First-principles data

Lutetium on the hafnium site in 1T-hafnium disulphide (+3% biaxial strain in the (0001) plane, 1/9 doping) was studied in revPBE (remark: doubtful), where its net spin magnetisation per cell equals 0.003 Bohr magnetons and its maximum site-projected spin moment equals 0.000 Bohr magnetons. Within rVV10, neutral antisite aluminum on the phosphorus sublattice (next to 3 Al and 1 In) in trigonal InAlPAs (space group P3m1, #156) (36-atom supercell) (remark: doubtful: the moment doesn't fit the electron count, so bands are partly filled on this k-mesh) is found to have a net spin magnetisation per cell of 1.635 Bohr magnetons and a maximum site-projected spin moment of 0.123 Bohr magnetons. A neutral fluorine interstitial in α-calcium difluoride (24-atom supercell) was studied in PBE+rVV10L, where its net spin magnetisation per cell equals 1 Bohr magnetons and its maximum site-projected spin moment equals 0.417 Bohr magnetons. Within DFT-PBEsol, a neutral Si vacancy (site 2 of 2) in HfZrSi2O8 (space group I-4m2) (36-atom cell) is found to have a net spin magnetisation per cell of 4 Bohr magnetons and a maximum site-projected spin moment of 0.782 Bohr magnetons. Within mBJ, Ru substituting for Co (site 3 of 4) in Co8GeSi7 (space group R3) (12.5% Ru) is found to have a net spin magnetisation per cell of 1.051 Bohr magnetons and a maximum site-projected spin moment of 0.438 Bohr magnetons. Within rev-vdW-DF2, antimony on the tellurium site (site 4 of 5) in trigonal W₂Mo₂Se₃Te₅ (space group P3m1, #156) (1/15 substitution) (remark: doubtful) is found to have a net spin magnetisation per cell of 0.297 Bohr magnetons and a maximum site-projected spin moment of 0.032 Bohr magnetons. Within optB88-vdW, As substituting for O (site 5 of 7) in SnP2O7 (space group P-1) (1 in 28) is found to have a net spin magnetisation per cell of 1 Bohr magnetons and a maximum site-projected spin moment of 0.414 Bohr magnetons. Tungsten on the niobium site in tetragonal MgTaNbO₆ (space group P4̄2₁m, #113) (1/4 substitution) was studied in DFT-PBEsol, where its net spin magnetisation per cell equals 0.956 Bohr magnetons.